First-principles data

Calculations on an O3≡Si• dangling bond near the SiO₂/Si₀.₅Ge₀.₅(001) interface, with the Si₀.₅Ge₀.₅ pseudomorphically strained to Si (3.6 Å into the amorphous SiO2 from interface 2, total charge 0, reaction: Si• + H2S → Si-SH + H) with DFT-r2SCAN (remark: one path at one site in one model; an end point may not be fully relaxed; not checked against measurements) yield a ΔEIS vs. DB⁰ + H₂S(g) of -0.14 eV, an ETS − E(DB⁰) − E(H₂S, gas) of 0.01 eV and an energy of the reaction-path end point relative to the neutral dangling bond and H₂S at infinite separation of -0.03 eV.
With LC-ωPBE, we obtain for a Ga dangling bond (backed by three N) near the interface of SiO2 on the polar faces of GaN (0.7 Å into the GaN from interface 1, the Ga face, (0001), of GaN against SiO2, total charge 0, reaction: among the atoms of Ga• + H2S, a step that breaks Ga-O, Ga-O and S-H and forms Ga-H and Ga-S) (remark: one path at one site in one model; not checked against measurements) a ΔEIS vs. DB⁰ + H₂S(g) of 0.88 eV and an energy of the reaction-path end point relative to the neutral dangling bond and H₂S at infinite separation of -0.47 eV.